Computed values

* Sr2NiTeO6 (space group I4/m), uniaxial strain ∥ [001]: +1%: PBE (remark: not the ground state) magnetic moment 0.20 μB/atom
* intermetallic Fe2CoNi (space group P4/mmm), uniaxial ε_[001] = +1%, ε⊥ = 0: PBEsol magnetic moment 1.94 μB/atom
* intermetallic MnCuAl2 (space group P4/mmm): PW91 magnetic moment 0.54 μB/atom
* intermetallic Ba2Ca2Fe2Al3 (space group P63/mmc): PBE magnetic moment 0.00 μB/atom
* vanadium(IV) oxide (space group I41/amd): revPBE magnetic moment 0.33 μB/atom
* KGd2CuS4 (space group Cmcm): PBE+U magnetic moment 0.00 μB/atom
* Mn4AlSiO8 (space group P-1): PBE+U magnetic moment 0.07 μB/atom
* lithium manganese arsenate (space group I-4), uniaxial strain ∥ [001]: -0.8%: PBE magnetic moment 0.71 μB/atom
* scandium titanium bismuth oxide Sc2TiBiO6 (space group R3), +2.4% (11-20) biaxial strain, out-of-plane dimension fixed: PBEsol magnetic moment 0.10 μB/atom
* lead chromium telluride PbCrTe3, free-standing 2D crystal: PBE magnetic moment 0.57 μB/atom
* Li2FeV3O10 (space group Pm): PBE+U magnetic moment 0.31 μB/atom
* chromium orthoniobate (space group Cmmm), antiferromagnetic order between adjacent (010) planes: PBE magnetic moment 0.00 μB/atom
* intermetallic SrBeTiPb2 (space group P4/nmm), -1.5% isotropic strain within the (001) plane: PBE (remark: doubtful) magnetic moment 0.00 μB/atom
* dicobalt titanate (space group Imma): PBE+U magnetic moment 0.00 μB/atom
* titanium indium oxide TiIn3O6 (space group R3): r2SCAN magnetic moment 0.06 μB/atom
* tungsten molybdenum chromium nitride W3Mo2CrN6 (space group C2/m), -1.2% isotropic strain within the (001) plane: PBE magnetic moment 0.16 μB/atom
* Gd2CuO4 (space group I4/mmm): PBEsol magnetic moment 2.00 μB/atom
* Ca2RuSnO6 (space group I4/m), on the lattice of Sr2RuSnO6: PBEsol magnetic moment 0.20 μB/atom
* Li4MnCo3O8 (space group P2/m): r2SCAN (remark: doubtful: the run may have ended in a false, metastable or unconverged electronic or spin state) magnetic moment 0.86 μB/atom
* Li3Mn3SbO8 (space group C2/m), +3.6% isotropic strain within the (001) plane: LAK magnetic moment 0.20 μB/atom
* AgIr3Ni2 (space group P3m1): PBE magnetic moment 0.27 μB/atom
* nickel titanium chloride NiTiCl6 (space group R3), -3% isotropic strain within the (0001) plane: revPBE magnetic moment 0.25 μB/atom
* Zr2Ni21B6 (space group Fm-3m): PBE magnetic moment 0.00 μB/atom
* cobalt nickel boride CoNiB (space group Fmmm): PBEsol magnetic moment 0.19 μB/atom